First-principles data

- Ta2VSi3C6 in P3m1: DFT (PBE) density of states within about 0.4 eV of the Fermi level 0.396 states/eV per atom